First-principles data

[PBEsol+DMFT] L12 FePt3 [Pm-3m] (remark: not the ground state): largest long-lived d-shell local moment in the paramagnetic state = 2.893 Bohr magnetons, maximum instantaneous local moment of a d shell = 3.038 Bohr magnetons
[r²SCAN] tetragonal Zn₄S₂SeTe [I4̄]: calculated band gap = 2.02 eV
[GGA-PBEsol] TaCoNiSi3 [R3m]: average DOS within approximately ±0.4 eV of the Fermi level = 0.268 states/eV per atom
[AM05] orthorhombic BeCu₂SiS₄ [Amm2]: calculated band gap = 0.28 eV